Computed values

otherwise H-covered Si(001)-(2×1) with SB steps (rebonded), reaction NH3(g) → NH2* + H* (dissociative adsorption) at the two atoms of the upper terrace's last dimer (bare Si and bare Si), cell cross-section 4.73 nm² parallel to the surface / rev-vdW-DF2//r²SCAN+rVV10 (remark: not checked against measurements) / ΔE$_{ads}$ before reaction (negative if bound): -1.15 eV / reaction energy ΔE, separated reactants → product: -2.12 eV